Calculated properties

r2SCAN+rVV10 gives orthorhombic Cs2MnSe3 (#63) a distance between the nearest manganese and selenium atoms of 2.38 angstrom and a distance between the nearest cesium and selenium atoms of 3.60 angstrom.

r²SCAN gives tetragonal Mn2Pd3Ag (#123) a distance between the nearest manganese and palladium atoms of 2.66 angstrom and a distance between the nearest palladium and silver atoms of 2.86 angstrom.